Computed values

- SnSi2O6 in C222, orthorhombic: DFT-PBE average volume per atom 16.6 Å3/atom
- Cs2MoNaF6 (cesium molybdenum sodium fluoride) in Fm-3m, cubic, -2.4% biaxial strain in the (111) plane: optB86b-vdW maximum site-projected spin moment 2.592 μB
- Nb3Sb (niobium antimonide) in Pm-3n, cubic, +1.6% uniaxial strain along [001]: DFT-PBE (remark: doubtful) near-Fermi-level density of states (DOS, window half-width ≈ 0.2 eV) 0.494 states/eV per atom
- Ga4Te2SeS in P3m1, +2.4% biaxial strain in the (0001) plane, other dimensions held: PET-MAD-S 1.6+D3(BJ) (machine-learned potential) lowest zone-centre optic mode frequency (negative when imaginary) 19.11 cm-1
- ordered Zr0.8Ti0.2O2 in Immm, orthorhombic: DFT-PBEsol average volume per atom 10.5 Å3/atom
- Ni2WSb (nickel tungsten antimonide) in Fm-3m, cubic: DFT-PBE lowest zone-centre optic mode frequency (negative when imaginary) 108.4 cm-1
- Si3H, two-dimensional crystal, +2% biaxial strain in its plane: DFT (LDA) (remark: without LO-TO splitting) highest Γ-point phonon frequency 2099 cm-1
- ordered Ge0.2Si0.8C in R3m, rhombohedral: GFN1-xTB (tight binding) electron band mass 0.48 m_0
- Ga2SeTe2, two-dimensional crystal, on the lattice of Sc2SeTe2: DFT-PBE near-Fermi-level density of states (DOS, window half-width ≈ 0.2 eV) 0.486 states/eV per atom
- Y2Sc2AlN5 (yttrium scandium aluminum nitride) in R3m, rhombohedral: PET-OMAD-S (machine-learned potential) elastic tensor component C44 124.2 GPa, ν_H 0.231, v_L (polycrystal) 8.295 km s⁻¹, transverse sound velocity v_t of the polycrystalline aggregate 4.906 km s⁻¹, Debye temperature from elastic constants 710.6 K
- BaPdNiAs2 in I-4m2, +0.5% biaxial strain in the (110) plane: vdW-DF near-Fermi-level density of states (DOS, window half-width ≈ 0.2 eV) 0.772 states/eV per atom, ΔE vs. the undeformed cell 0.391 meV per atom, mean in-plane normal stress in the tension-positive convention 0.359 GPa
- LiAg3Br4 (lithium silver bromide) in C2/m, monoclinic: hybrid DFT (HSE06) calculated minimum direct band gap 2.624 eV